cesium auride oxide (space group P6$_{3}$/mmc, no. 194) was studied in r2SCAN+rVV10, where its Pugh's ductility index (B/G) equals 2.94, its longitudinal speed of sound equals 1.92 km s⁻¹, its S-wave velocity V$_{S}$ equals 0.93 km s⁻¹, its Debye sound velocity v$_{D}$ equals 1.04 km s⁻¹, its T$_{D}$ equals 94 K and its κ$_{min}$ equals 0.19 W/(m K).

perovskite potassium nickel trifluoride was studied in r2SCAN+U, where its mean Bader basin volume V$_{Bader}$ of K equals 17.2 Å^3, its mean Bader basin volume V$_{Bader}$ of Ni equals 8.5 Å^3 and its mean Bader basin volume V$_{Bader}$ of F equals 13.0 Å^3.

high-pressure VPP was studied in hybrid DFT (HSE06), where its magnitude of the largest V magnetic moment within atomic spheres equals 0.73 μB and its magnitude of the largest O magnetic moment within atomic spheres equals 0.11 μB.

Within r2SCAN+rVV10, MgSe$_{2}$O$_{6}$F$_{2}$ (space group P$\bar{3}$, no. 147) is found to have a heat of formation of -1.41 eV/atom.